Calculated properties

We ran HSE06 ΔSCF on r²SCAN geometries on a W dopant on a Ga site in IGZO [P2/m] (Ga and Zn ordered in rows, charge +3, atom: Zn with 4 O at 1.91 to 2.10 Å, 3.4 Å from the defect) (remark: such values missed their lab check, which had only other elements) and found that its Zn 2p core-level binding energy shift from the defect-free crystal is 1.32 eV.